Computed values

optB88-vdW run on tetragonal Al₂ZnLaSi [#107], Sr dopant on a La site, on 1 of 9 sublattice sites finished: DOS near EF (about ±0.4 eV) = 0.439 states/eV per atom
DFT-PBEsol run on LaMnOTe2 [C2/m], Sb substituting for Te (3-fold site), 1 in 12 (remark: not the ground state; doubtful: the average over energy may be far from the value at the Fermi level itself, and can even change the other way) finished: spin polarisation in the vicinity of the Fermi level = 5.98 %
HISS run on tetragonal Al₂CaSe₄ [#97], (100)-oriented surface, film thickness 14.9 Å finished: computed minimum direct band gap = 4.134 eV
DFT-PBEsol run on monoclinic Nb₃TaAs₂P₂ [#8], (010)-oriented surface, film thickness 8.4 Å finished: vacuum work function = 4.57 eV
DFT (r2SCAN) run on tetragonal Cd₂SeS [#115] finished: volume = 27.2 Å^3/atom
DFT (r2SCAN) run on TiNi2Al5, (100) film, about 8 Å thick (on the ordered crystal's own axes), with Si for the outermost Al finished: computed Eg = 0.00 eV
MACE-MPA-0+D3(BJ) (machine-learned potential) run on monoclinic AgRbCsSb [#11], neutral Ag self-interstitial, 32-atom host supercell, chemical potentials taken from the elemental phases (remark: doubtful: the cell, or its vacuum, may be too small for this result) finished: energy of formation = 1.39 eV
PET-MAD-S 1.6 (machine-learned potential) run on Sn5Ge8C [Cm], neutral Ge vacancy (site 3 of 8), 42-atom cell, from the pure elements finished: energy of formation = 1.19 eV
DFT-PBEsol run on La4GeAsS2 [P2/m], neutral As-on-S antisite (site 1 of 2), 32-atom cell, from the pure elements finished: energy of formation = 1.59 eV
DFT (r2SCAN) run on rhombohedral CoMgO₃ [#148], (0001)-oriented surface, film thickness 13.5 Å finished: total magnetic moment per atom = 0.20 Bohr magnetons per atom
HISS+SOC run on TaRh2Zn [I4/mmm], (100) surface, 4.1 Å film finished: DOS near EF (about ±0.2 eV) = 0.577 states/eV per atom
hybrid DFT (HSE06) run on ScZr2Ni2 [P4/mbm], (100) surface, 10.9 Å film finished: DOS near EF (about ±0.2 eV) = 0.519 states/eV per atom